Simulation summary

[r²SCAN] monoclinic Ag2CuSr6 [C2/m]: D(EF) = 0.68 per eV per atom
[r²SCAN+rVV10] Na3Cl [P4/mmm]: D(EF) = 0.28 per eV per atom
[r²SCAN] tetragonal Ag4Sc3 [I4/mmm]: D(EF) = 0.43 per eV per atom
[r²SCAN] La4Ni3Ge [Pmm2]: D(EF) = 0.77 per eV per atom
[r²SCAN] tetragonal Ni9ScV2 [P4/mmm]: D(EF) = 0.77 per eV per atom
[r²SCAN] PtIn2 [Fm-3m]: D(EF) = 0.37 per eV per atom
[r²SCAN+rVV10] SrPb2As2 [R-3m]: D(EF) = 0.003 per eV per atom
[r²SCAN] orthorhombic Cu5La2Ni [Cmcm]: D(EF) = 0.51 per eV per atom
[r²SCAN+rVV10] tetragonal Br2Cs3I5In2 [I4/mmm]: D(EF) = 0.15 per eV per atom
[r²SCAN] tetragonal Ga2InZn2 [I4/mmm]: D(EF) = 0.28 per eV per atom
[r²SCAN] Y3Ru2Cu [P4/mmm]: D(EF) = 0.53 per eV per atom
[r²SCAN] orthorhombic Au6HfPd5 [Immm]: D(EF) = 0.38 per eV per atom
[r²SCAN] trigonal Ga2LaScZn2 [P-3m1]: D(EF) = 0.54 per eV per atom
[r²SCAN] Zr3NbC4 [R-3m]: D(EF) = 0.25 per eV per atom
[r²SCAN] tetragonal As2NbSi2V [P4mm]: D(EF) = 0.19 per eV per atom
[r²SCAN] YMnFeP2 [I-4m2]: D(EF) = 0.31 per eV per atom
[r²SCAN] cubic MgPtZn2 [Fm-3m]: D(EF) = 0.27 per eV per atom
[r²SCAN] tetragonal Ni5SeZn [P4/mmm]: D(EF) = 0.30 per eV per atom
[r²SCAN] MgPt7Si2 [I4/mmm]: D(EF) = 0.44 per eV per atom
[r²SCAN] monoclinic Ca3Mg2Pd4 [C2/m]: D(EF) = 0.42 per eV per atom
[r²SCAN] tetragonal FeMn [P4/mmm]: D(EF) = 0.42 per eV per atom
[r²SCAN] ZrRuAl2 [P4/mmm]: D(EF) = 0.68 per eV per atom
[r²SCAN] tetragonal Ge2Ru2Yb [I4/mmm]: D(EF) = 1.13 per eV per atom
[r²SCAN] monoclinic Pd4PtZr2 [C2/m]: D(EF) = 0.34 per eV per atom
[r²SCAN] hexagonal NiUZn [P-62m]: D(EF) = 0.63 per eV per atom
[r²SCAN] Ti6IrPt5 [C2/m]: D(EF) = 0.58 per eV per atom
[r²SCAN] orthorhombic InRh5Zr2 [Pbam]: D(EF) = 0.59 per eV per atom
[r²SCAN] orthorhombic Mg2MnPt3 [Cmmm]: D(EF) = 0.22 per eV per atom
[r²SCAN] BaRuZn3 [Imma]: D(EF) = 0.32 per eV per atom
[r²SCAN+rVV10] monoclinic MoS6Ta2 [C2/m]: D(EF) = 0.26 per eV per atom
[r²SCAN] SnGe4Se5 [C2/m]: D(EF) = 0.002 per eV per atom
[r²SCAN] MnFe2 [I41/amd]: D(EF) = 0.35 per eV per atom